Computed values

* ordered Hf0.5Zr0.5O2 (Pc, No. 7), Sr_{Hf}-Y_{Hf}, polar orthorhombic phase, Hf and Zr in alternate (001) planes, charge 0, spin 1/2, about C1 symmetry, nucleus: O with 2 Zr at 2.07 to 2.26 Å, 1 Hf at 2.15 Å and 1 O at 2.30 Å, 2.3 Å from the atom with the most spin: r2SCAN on HSE06 geometries (remark: a lower, rearranged state exists; in a test radical the isotropic part was over 25% off the all-electron value) a_iso(¹⁷O) -54.4 MHz, ¹⁷O anisotropic HFCC A_aniso (A∥ = A_iso + 2A_aniso) -44.8 MHz
* monoclinic HfO2 (P21/c), Sc on Hf's site next to Si on Hf's site, charge -2, spin 1/2, about C1 symmetry, nucleus: O with 3 Hf at 2.06 to 2.15 Å, 2.78 Å from the atom with the most spin: r2SCAN on HSE06 geometries (remark: in a test radical the isotropic part was over 25% off the all-electron value) a_iso(¹⁷O) -30.7 MHz, ¹⁷O anisotropic HFCC A_aniso (A∥ = A_iso + 2A_aniso) -2.78 MHz